Computed values

Calculations on a complex of an Al-for-Hf substitution and a Sn-for-Hf substitution (Al(Hf)–Sn(Hf)) in baddeleyite-type HfO₂ (charge 0, spin 1/2, about C1 symmetry, nucleus: O with 1 Sn at 2.04 Å and 2 Hf at 2.07 to 2.17 Å, 2.77 Å from the atom with the most spin) with HSE (remark: a lower, rearranged state exists) yield a net p spin on the atom (in its PAW sphere) of 0.027 electrons.
Calculations on a complex of a Be-for-Al substitution and a Zn-for-Al substitution (Be(Al)–Zn(Al)) in wurtzite AlN (space group P6₃mc) (charge -1, spin 1/2, about Cs symmetry, nucleus: N with 1 Be at 1.84 Å and 3 Al at 1.87 Å, 2.78 Å from the atom with the most spin) with HSE yield a net p spin on the atom (in its PAW sphere) of 0.063 electrons.
With HSE, we obtain for a complex of an Al vacancy defect and H in an interstitial position (Vac(Al)–Hᵢ) in θ-Al₂O₃ (charge +1, spin 3/2, on the Al site with 4 O at a mean 1.77 Å, about Cs symmetry, nucleus: O with 3 Al at 1.75 to 1.85 Å, 2.65 Å from the atom with the most spin, mean of 2 alike) a net p spin on the atom (in its PAW sphere) of 0.026 electrons.
With HSE, we obtain for a complex of a Mg-for-Hf substitution and a Ta-for-Hf substitution (Mg(Hf)–Ta(Hf)) in ZrHfO₄ (space group Pc) (polar orthorhombic phase, Hf and Zr in alternate (001) planes, charge -2, spin 1/2, about C1 symmetry, nucleus: O with 1 Ta at 2.05 Å, 1 Zr at 2.13 Å and 1 Hf at 2.16 Å, 2.05 Å from the atom with the most spin) a net p spin on the atom (in its PAW sphere) of 0.003 electrons.
Calculations on a complex of a Zr-for-Ga substitution and the O self-interstitial (Zr(Ga)–Oᵢ) in monoclinic Ga₂O₃ (charge 0, spin 1/2, on the Ga site with 6 O at a mean 2.00 Å, about C1 symmetry, nucleus: O with 3 Ga at 1.84 to 1.94 Å, 2.19 Å from the atom with the most spin) with HSE (remark: this charge is never the stable one) yield a net p spin on the atom (in its PAW sphere) of 0.112 electrons.
Calculations on a complex of a Cd-for-Ga substitution and the Ga self-interstitial (Cd(Ga)–Gaᵢ) in wurtzite GaN (space group P6₃mc) (charge +1, spin 1/2, about Cs symmetry, nucleus: N with 5 Ga at 2.00 to 2.17 Å, 2.02 Å from the atom with the most spin, mean of 2 alike) with HSE (remark: this charge is never the stable one) yield a net p spin on the atom (in its PAW sphere) of 0.036 electrons.
With HSE, we obtain for Mg on B's site next to N on B's site in h-BN (space group P63/mmc) (at the measured lattice, charge +2, spin 1/2, about C1 symmetry, nucleus: N with 2 B at 1.39 to 1.42 Å and 1 Mg at 1.94 Å, 2.66 Å from the atom with the most spin) a net p spin on the atom (in its PAW sphere) of 0.119 electrons.
With HSE, we obtain for a complex of a N-for-O substitution and a Na-for-Mg substitution (N(O)–Na(Mg)) in B1 MgO (charge +1, spin 1/2, about Cs symmetry, nucleus: O with 1 N at 1.46 Å and 4 Mg at 2.01 to 2.26 Å, 1.46 Å from the atom with the most spin) (remark: this charge is never the stable one) a net p spin on the atom (in its PAW sphere) of 0.083 electrons.